First-principles data

| Crystal | Symmetry | Method | Mixing energy relative to Ga2S3 and Ga2Se3 in the Cm structure [meV atom⁻¹] |
|---|---|---|---|
| Ga4Se5S | Cm | r2SCAN+D4 | 4.831 |
| Ga2SeS2 | Cm | DFT-LDA | 4.307 |